First-principles data

formula & symmetry & functional & result \\
\hline
Gd$_{3}$MoO$_{7}$ & Pnma & r2SCAN+U shifted to the HSE06 gap & refractive index at 589 nm (along a) 2.24; refractive index at 589 nm (along b) 2.35; refractive index at 589 nm (along c) 2.26 \\
OSbYZn & P4/nmm & r2SCAN shifted to the HSE06 gap & refractive index at 589 nm (across c) 3.94; refractive index at 589 nm (along c) 3.64 \\
KO$_{6}$SbU & Ima2 & r2SCAN shifted to the HSE06 gap & refractive index at 589 nm (along a) 1.93; refractive index at 589 nm (along b) 1.91; refractive index at 589 nm (along c) 1.98 \\
AsCl$_{6}$Cu$_{2}$Tl & R$\bar{3}$ & r2SCAN+rVV10 shifted to the HSE06 gap & refractive index at 589 nm (across c) 2.42; refractive index at 589 nm (along c) 2.15 \\
BaMgCdBr6 & P-31c & r2SCAN+rVV10 shifted to the HSE06 gap & refractive index at 589 nm (across c) 1.88; refractive index at 589 nm (along c) 1.86 \\
Co$_{5}$CrO$_{12}$ & P$\bar{1}$ & r2SCAN+U+rVV10 shifted to the HSE06 gap & refractive index at 589 nm (perpendicular to the ab plane) 2.48; refractive index at 589 nm (at 59° from a) 3.26; refractive index at 589 nm (at 30° from b) 3.31 \\
Br$_{6}$InPaTl & P$\bar{3}$1c & r2SCAN+rVV10 shifted to the HSE06 gap & refractive index at 589 nm (across c) 1.93; refractive index at 589 nm (along c) 1.86 \\
solongoite B$_{3}$Ca$_{2}$ClH$_{4}$O$_{8}$ & - & r2SCAN shifted to the HSE06 gap & refractive index at 589 nm (at 28° from a) 1.64; refractive index at 589 nm (along b) 1.64; refractive index at 589 nm (at 24° from c) 1.67 \\
Na2Mn3PuS6 & C2/m & r2SCAN shifted to the HSE06 gap & refractive index at 589 nm (at 20° from b) 2.09; refractive index at 589 nm (at 57° from c) 2.58; refractive index at 589 nm (at 34° from c) 2.98 \\
fergusonite LuNbO$_{4}$ & C2/c & r2SCAN shifted to the HSE06 gap & refractive index at 589 nm (along b) 2.12; refractive index at 589 nm (nearly perpendicular to the bc plane) 2.16; refractive index at 589 nm (at 7° from c) 2.25 \\
AgGaIBr3 & P1 & r2SCAN+rVV10 shifted to the HSE06 gap & refractive index at 589 nm (at 15° from c) 1.98; refractive index at 589 nm (at 44° from a) 2.00; refractive index at 589 nm (at 49° from a) 2.05 \\
BiCaLi & Pnma & r2SCAN+rVV10 shifted to the HSE06 gap & refractive index at 589 nm (along a) 4.02; refractive index at 589 nm (along b) 4.16; refractive index at 589 nm (along c) 4.23 \\
RbNaPtP2 & Cmcm & r2SCAN shifted to the HSE06 gap & refractive index at 589 nm (along a) 3.15; refractive index at 589 nm (along b) 4.32; refractive index at 589 nm (along c) 3.92 \\
ClH$_{3}$Na$_{4}$ & R$\bar{3}$m & r2SCAN shifted to the HSE06 gap & refractive index at 589 nm (across c) 1.69; refractive index at 589 nm (along c) 1.67 \\
Na$_{2}$O$_{2}$ & P$\bar{6}$2m & r2SCAN shifted to the HSE06 gap & refractive index at 589 nm (across c) 1.46; refractive index at 589 nm (along c) 1.68 \\
C$_{15}$H$_{8}$F$_{3}$NO$_{2}$ & Cc & r2SCAN+rVV10 shifted to the HSE06 gap & refractive index at 589 nm (along c) 1.61; refractive index at 589 nm (along b) 1.87; refractive index at 589 nm (perpendicular to the bc plane) 1.98 \\
C$_{10}$H$_{12}$Ag$_{2}$N$_{2}$O$_{6}$S$_{8}$ & P2$_{1}$/c & r2SCAN+rVV10 shifted to the HSE06 gap & refractive index at 589 nm (along b) 1.90; refractive index at 589 nm (at 46° from c) 2.11; refractive index at 589 nm (at 42° from a) 2.25 \\
CaCuSF & P4/nmm & r2SCAN shifted to the HSE06 gap & refractive index at 589 nm (across c) 2.41; refractive index at 589 nm (along c) 2.29 \\
K3TmNb2O8 & P-3m1 & r2SCAN shifted to the HSE06 gap & refractive index at 589 nm (across c) 1.78; refractive index at 589 nm (along c) 1.86 \\
Na$_{6}$S$_{4}$Zn & P6$_{3}$mc & r2SCAN shifted to the HSE06 gap & refractive index at 589 nm (across c) 2.02; refractive index at 589 nm (along c) 2.00 \\
CoF$_{6}$KSc & P312 & r2SCAN+U shifted to the HSE06 gap & refractive index at 589 nm (across c) 1.45; refractive index at 589 nm (along c) 1.42 \\
CaCu2F8 & I422 & r2SCAN shifted to the HSE06 gap & refractive index at 589 nm (across c) 1.62; refractive index at 589 nm (along c) 1.77 \\
Cl$_{3}$H$_{2}$Tl & C2/c & r2SCAN shifted to the HSE06 gap+SOC & refractive index at 589 nm (at 40° from c) 1.78; refractive index at 589 nm (at 17° from a) 1.90; refractive index at 589 nm (along b) 1.90 \\
Tm2S3 & P21/m & r2SCAN shifted to the HSE06 gap & refractive index at 589 nm (along a) 2.64; refractive index at 589 nm (along b) 2.66; refractive index at 589 nm (perpendicular to the ab plane) 2.67 \\
Br$_{6}$CaTlV & C2/c & r2SCAN+U+rVV10 shifted to the HSE06 gap & refractive index at 589 nm (at 31° from a) 2.08; refractive index at 589 nm (along b) 2.13; refractive index at 589 nm (at 32° from c) 2.17 \\
Al$_{2}$S$_{4}$Te & I4/m & r2SCAN shifted to the HSE06 gap & refractive index at 589 nm (across c) 2.96; refractive index at 589 nm (along c) 2.21 \\
AgBiF$_{4}$ & P4/mmm & r2SCAN shifted to the HSE06 gap & refractive index at 589 nm (across c) 1.78; refractive index at 589 nm (along c) 1.77 \\
C$_{20}$H$_{26}$N$_{4}$O$_{6}$S$_{2}$ & P$\bar{1}$ & r2SCAN+rVV10 shifted to the HSE06 gap & refractive index at 589 nm (at 31° from a) 1.56; refractive index at 589 nm (along c) 1.88; refractive index at 589 nm (at 29° from b) 2.36 \\
AlF$_{6}$NaPd & P$\bar{3}$1c & r2SCAN shifted to the HSE06 gap & refractive index at 589 nm (across c) 1.51; refractive index at 589 nm (along c) 1.44 \\
CaTcO4 & I41/a & r2SCAN shifted to the HSE06 gap & refractive index at 589 nm (across c) 2.11; refractive index at 589 nm (along c) 2.17 \\
C$_{11}$H$_{19}$Cl$_{2}$FeN$_{2}$PS & P$\bar{1}$ & r2SCAN+rVV10 shifted to the HSE06 gap & refractive index at 589 nm (at 37° from c) 1.62; refractive index at 589 nm (at 43° from b) 1.72; refractive index at 589 nm (at 39° from a) 1.76 \\
F$_{13}$K$_{2}$ & P$\bar{1}$ & r2SCAN shifted to the HSE06 gap & refractive index at 589 nm (nearly perpendicular to the ab plane) 1.36; refractive index at 589 nm (at 44° from a) 1.44; refractive index at 589 nm (at 39° from b) 1.89 \\